Calculated properties

ZrO2 in Pca21, polar orthorhombic structure, axes b < c < a, in tension along [001], other stresses relaxed
functional: r²SCAN
Zr-O bond length (most elongated bond of this type) under a tensile strain of 0%: 2.158 Å
Zr-O bond length (most elongated bond of this type) under a tensile strain of 1%: 2.165 Å
Zr-O bond length (most elongated bond of this type) under a tensile strain of 2.5%: 2.183 Å
Zr-O bond length (most elongated bond of this type) under a tensile strain of 5%: 2.232 Å
Zr-O bond length (most elongated bond of this type) under a tensile strain of 6.2%: 2.279 Å
Zr-O bond length (most elongated bond of this type) under a tensile strain of 7.5%: 2.332 Å